When interstitial H in a stack of amorphous HfO2 between TiN(001) electrodes with 5.2 extra O per nm² (d = 2.4 Å from the electrode's outermost plane, interface 1, 8.6×10¹³ cm^-2) is calculated with r²SCAN (remark: one site in one model; only its sign was checked against measurements), the shift in electron barrier height (positive if the EWF increases) is -0.08 eV.